First-principles data

Within GGA-PBEsol, perovskite SrTiO3 with 6 Pb for Sr in 8 formula units (one quasi-random cell, stress-free) (remark: not checked against measurements) is found to have a relative energy ΔE referenced to 0.25 perovskite SrTiO$_3$ and 0.75 perovskite PbTiO$_3$ of 15.6 meV per formula unit.